Calculated properties

polar Pca2_1 Hf0.5Zr0.5O2(001) slab between the N faces of two TiN(111) electrodes shorted together, 8 cation planes thick, ordered alloy, rock-salt TiN strained to fit the film, abrupt single-domain model, polarization counted from cubic fluorite, with 1 O added for each outermost cation at its top interface, polarized toward the top interface by LDA on r2SCAN+rVV10 geometries (remark: the same calculation in HSE06 missed its lab check; an electrode reconstructed) => electron barrier height for polarization directed away from the interface 1.82 eV, electron barrier Φe at the interface with positive bound polarization charge 1.97 eV, Φp (P pointing away from the interface) 2.16 eV, hole barrier Φh at the interface with positive bound polarization charge 2.01 eV
a shorted capacitor of polar (Pca21) Hf0.5Zr0.5O2 (001) between Mo(110) electrodes, 8 cation planes thick, ordered alloy, bcc Mo strained to fit the film, abrupt single-domain model, polarization counted from cubic fluorite, with Sr in place of all the outermost cations and 1 O removed for each outermost cation at its top interface, polarized toward the top interface by HSE06 band edges on the r2SCAN+rVV10 line-up (remark: this method missed its lab check; the film became distorted at an interface) => electron barrier height for polarization directed away from the interface 2.36 eV, electron barrier Φe at the interface with positive bound polarization charge 2.97 eV, Φp (P pointing away from the interface) 3.44 eV, hole barrier Φh at the interface with positive bound polarization charge 2.82 eV
ferroelectric o-phase (Pca21) HfO2 (111) layer between two grounded Ru (0001) contacts, 8 cation planes thick, hcp Ru strained to fit the film, abrupt single-domain model, polarization counted from cubic fluorite by RPBE on r2SCAN+rVV10 geometries (remark: the same calculation in HSE06 missed its lab check) => electron barrier height for polarization directed away from the interface 1.95 eV, electron barrier Φe at the interface with positive bound polarization charge 2.17 eV, Φp (P pointing away from the interface) 2.60 eV, hole barrier Φh at the interface with positive bound polarization charge 2.38 eV
wurtzite AlN(0001) film sandwiched between two Pt(111) electrodes under short-circuit boundary conditions, 8 cation planes thick, fcc Pt strained to fit the film, abrupt single-domain model, with 1/3 N added for each outermost cation at its top interface, polarized toward the top interface by PBEsol on r2SCAN+rVV10 geometries (remark: the same calculation in HSE06 missed its lab check; an electrode reconstructed) => electron barrier height for polarization directed away from the interface 2.98 eV, electron barrier Φe at the interface with positive bound polarization charge 2.56 eV, Φp (P pointing away from the interface) 1.23 eV, hole barrier Φh at the interface with positive bound polarization charge 1.65 eV
a shorted capacitor of wurtzite Al0.67Sc0.33N (0001) between Ru(0001) electrodes, 8 cation planes thick, ordered alloy with zigzag chains of the rarer cation, hcp Ru strained to fit the film, abrupt single-domain model, with 1/3 N added for each outermost cation at its top interface, polarized away from the top interface by LDA on r2SCAN+rVV10 geometries (remark: the same calculation in HSE06 missed its lab check) => electron barrier height for polarization directed away from the interface 1.61 eV, electron barrier Φe at the interface with positive bound polarization charge 1.35 eV, Φp (P pointing away from the interface) 1.09 eV, hole barrier Φh at the interface with positive bound polarization charge 1.35 eV
wurtzite Al0.67Sc0.33N(0001) film sandwiched between two Pt(111) electrodes under short-circuit boundary conditions, 8 cation planes thick, ordered alloy with zigzag chains of the rarer cation, fcc Pt strained to fit the film, abrupt single-domain model, with W in place of the metal of the electrode's first plane at its top interface, polarized toward the top interface by HSE06 band edges on the r2SCAN+rVV10 line-up (remark: this method missed its lab check; an electrode reconstructed) => electron barrier height for polarization directed away from the interface 2.15 eV, electron barrier Φe at the interface with positive bound polarization charge 1.88 eV, Φp (P pointing away from the interface) 2.01 eV, hole barrier Φh at the interface with positive bound polarization charge 2.28 eV
ferroelectric orthorhombic (Pca2_1) Hf0.5Zr0.5O2(111) sandwiched between short-circuited Ir(111) electrodes, 6 cation planes thick, ordered alloy, fcc Ir strained to fit the film, abrupt single-domain model, polarization counted from cubic fluorite, with 1/2 O added for each outermost cation at its top interface, polarized away from the top interface by LDA on r2SCAN+rVV10 geometries (remark: the same calculation in HSE06 missed its lab check) => electron barrier height for polarization directed away from the interface 2.46 eV, electron barrier Φe at the interface with positive bound polarization charge 1.93 eV, Φp (P pointing away from the interface) 1.48 eV, hole barrier Φh at the interface with positive bound polarization charge 2.01 eV
short-circuited TaC(111)/Al0.75Y0.25N(0001)/TaC(111) capacitor with a wurtzite film and Ta-terminated electrodes, 8 cation planes thick, ordered alloy with zigzag chains of the rarer cation, rock-salt TaC strained to fit the film, abrupt single-domain model by RPBE on r2SCAN+rVV10 geometries (remark: the same calculation in HSE06 missed its lab check; the electrode is strained by up to 6.2%) => electron barrier height for polarization directed away from the interface 0.70 eV, electron barrier Φe at the interface with positive bound polarization charge 0.97 eV, Φp (P pointing away from the interface) 2.16 eV, hole barrier Φh at the interface with positive bound polarization charge 1.89 eV